DFT results

We ran r²SCAN on Mn6Co6BP5 (P21/m) and found that its volume is 11.0 Å³/atom.
We ran r²SCAN on cesium thallium fluoride (CsTl3F4) (Cm) and found that its energy of formation is -2.11 eV/atom.
When potassium nickel arsenide (K2NiAs2) (Cmcm) is calculated with r²SCAN, the net moment is 0.00 μB/atom.
We ran HSE on AsCl3 (P212121) and found that its calculated least direct gap is 5.27 eV.